formula, space group, system, functional, remark, result, experimental value
PtS2Se2Sn, Pm, -, evGW0@PBEsol, -, theoretical E_gap 1.0 eV, -
O6Si2SrZn, R-3, at the lattice parameters of SrZnC2O6, HSE06+BSE, -, binding energy E_b of the lowest-energy direct exciton 0.662 eV; BSE refractive index at 589 nm 1.800, -
GeSSe, P6_3mc, -, r2SCAN+rVV10, -, calculated density 4.758 g/cm^3; mean nearest-neighbour distance 2.469 Å; lattice parameter a 3.504 Å; unit-cell parameter c 12.05 Å; average Ge-site bond length (6 nearest neighbors) 2.482 Å, GeSSe (β): density 3.6 g/cm³ (after shock compression)
S3SeSn7Te3, R3m, -, SevenNet-0 (machine-learned potential), -, lowest zone-centre optic mode frequency (negative when imaginary) 20.49 cm-1, -
Ba2ZnPBi, Cmc21, -, WC, doubtful: it includes the strain energy of another functional's geometry, ΔE_f -0.9 eV atom⁻¹, -
Nb2MoWPt2Al10, Fmm2, at 10 GPa, r2SCAN, -, lattice parameter a 7.285 Å; cell parameter along the b axis 7.431 Å; unit-cell parameter c 17.08 Å; calculated density 8.086 g/cm^3; mean nearest-neighbour distance 2.607 Å; shortest W nearest-neighbour distance 2.613 Å, -
C2Sc, C2/m, -, SCAN+rVV10, doubtful: it includes the strain energy of another functional's geometry, ΔE_f -0.4 eV atom⁻¹, -
Ga2GeMgO6, R-3, -, LDA, -, ΔE_f -2.3 eV atom⁻¹, -
FeMn2Ni4Pt, Pmmm, -, r2SCAN, not the ground state, longitudinal sound velocity v_l (polycrystalline) 5.420 km/s; v_t (polycrystal) 2.875 km/s; Debye temperature from elastic constants 415.3 K, -
TaVAl6, Cmmm, +2% biaxial strain in the (010) plane, PBEsol, -, average DOS within approximately ±0.4 eV of the Fermi level 0.271 states/eV per atom; strain energy 12.03 meV per atom; average in-plane stress (tensile positive) 6.156 GPa, -
Cs2I6RbTl3, C2/m, -1.2% (001) biaxial strain, HSE06, -, theoretical E_gap 3.9 eV, -
BaLa2FeS5, I4/mcm, spins alternating (101) planes, WC, -, theoretical E_gap 0.0 eV, -